When Bi$_2$OS$_2$ (P4/nmm) is calculated with rev-vdW-DF2, the orientationally averaged effective hole mass (harmonic average) is 0.214 m₀.
When cubic Laves phase Co$_2$Y (+1.6% biaxial strain in the (111) plane) is calculated with MACE-MPA-0 (machine-learned potential), the strain energy per atom is 3.581 meV per atom and the mean in-plane normal stress in the tension-positive convention is 2.292 GPa.
We ran PBEsol on Ge$_2$Ni$_6$Si (P$\bar{6}$2m) and found that its density of electronic states g(E) within roughly 0.2 eV on either side of the Fermi level is 0.357 states/eV per atom.
When VAgZn6 (P4/mmm) is calculated with PET-MAD-S 1.6 (machine-learned potential) (remark: doubtful: it relaxed to a cell whose proportions differ from the given one's by over 8%), the elastic tensor component C$_{44}$ is 45.94 GPa, the Poisson's ratio (Voigt–Reuss–Hill average) is 0.349, the longitudinal wave speed c$_L$ in a polycrystal is 4.263 km/s, the polycrystalline transverse sound velocity is 2.052 km/s and the Θ$_D$ (elastic) is 283.3 K.
We ran PBEsol on Ag$_3$Fe (Pm$\bar{3}$m) (remark: not the ground state) and found that its elastic tensor component C$_{12}$ is 115.1 GPa, its elastic tensor component C$_{44}$ is 23.93 GPa, its largest local magnetic moment (spin contribution) is 2.974 μ_B, its Poisson's ratio (Voigt–Reuss–Hill average) is 0.432, its longitudinal wave speed c$_L$ in a polycrystal is 3.813 km/s and its polycrystalline transverse sound velocity is 1.317 km/s.
When AuCdGe$_4$Sb$_4$ (P2) (at 3 GPa) is calculated with WC, the density of electronic states g(E) within roughly 0.2 eV on either side of the Fermi level is 0.416 states/eV per atom.
When Co$_8$In$_3$Mn$_4$Zn (Pm$\bar{3}$m) (-1% biaxial strain in the (110) plane) is calculated with PBEsol, the calculated density is 9.409 g/cm³, the average nearest-neighbor distance is 2.451 Å, the shortest Mn–X distance (X in the first shell) is 2.457 Å, the maximum first-shell Mn–neighbour separation r$_{max}$ is 2.905 Å and the relative change in the (110) interplanar spacing is 0.731 %.
When PtSSe$_3$Sn (Cm) is calculated with rev-vdW-DF2, the conduction-band effective mass is 0.41 m₀.